compound	space group	method	average volume per atom [Å^3/atom]
AuAg₅	P4/mmm	r2SCAN meta-GGA	17.3